DFT results

formula & symmetry & system & method & remark & result \\
\hline
VLuO$_4$ & - & slab cut parallel to the (001) plane, film thickness ~8 Å, plane indexed on the ordered lattice, S replacing the outermost O atoms & DFT-r2SCAN & - & ionization potential (IP) 6.88 eV \\
(001) NiCo$_5$Mn$_6$ surface & Immm, no. 71 & 18.0 Å thick film & HISS & doubtful: the cells may be in different spin or electronic states, so their differences needn't come from the stated change & DOS within ~0.2 eV of E$_F$ 0.168 states/eV per atom; near-E$_F$ spin polarization 25.37 %; largest on-site spin moment 4.059 μ_B \\
InCrO3 & Pnma & - & DFT-r2SCAN & not the ground state & magnetic moment per atom 0.60 μB per atom \\
(101) PtFeTa$_4$ surface & P4/mcc, no. 124 & 3.9 Å thick film & DFT-r2SCAN & - & surface energy γ 2.75 J/m2 \\
delafossite InCuO$_2$ & - & Au-for-Cu substitution, substituted fraction x = 1/7 & DFT-r2SCAN & - & substitution energy E$_{sub}$ 0.62 eV \\
Ta$_2$MgS$_4$ & Imm2, no. 44 & neutral S vacancy (4-fold site), 35 atoms/cell & rev-vdW-DF2 & - & calculated largest energy gap near the Fermi level 0.240 eV; calculated HOMO-LUMO energy gap ΔE$_{HL}$ 0.240 eV \\
Cr$_2$Zr$_3$N$_5$ & C2/m, no. 12 & - & DFT-r2SCAN & - & V/N 10.9 Å3/atom \\
Fe$_6$ZrP$_4$ & P-6m2, no. 187 & - & HISS & - & DOS within ~0.4 eV of E$_F$ 0.240 states/eV per atom \\